Crystal  Symmetry  Theory  Result
nickel(II) nitrate (Ni(NO3)2)  Pa-3, no. 205  r2SCAN+U  Vzz(Ni) 0.00 ×10²¹ V/m²; Vzz(N) -1.04 ×10²¹ V/m²; EFG asymmetry parameter η at the N site 0.00; magnitude of CQ(N) 0.514 MHz; highest-frequency N NQR line 0.385 MHz; Vzz(O) 21.6 ×10²¹ V/m²
Sr2ZnCoO2S2  P3m1  DFT (r2SCAN)  per-atom electron population of the occupied S(3p) states 5.2; mean energy of the filled sulfur 3p states measured from the valence band edge -3.09 eV
VMnPd3  C2/c  DFT (r2SCAN)  enthalpy of formation -0.36 eV atom⁻¹
AuCrS2  R3m  DFT (r2SCAN)  per-atom electron population of the occupied Au(5d) states 9.7; mean energy of the filled gold 5d states measured from the valence band edge -3.09 eV; per-atom electron population of the occupied Cr(3d) states 4.7; mean energy of the filled chromium 3d states measured from the valence band edge -2.30 eV; per-atom electron population of the occupied S(3p) states 4.7; mean energy of the filled sulfur 3p states measured from the valence band edge -3.57 eV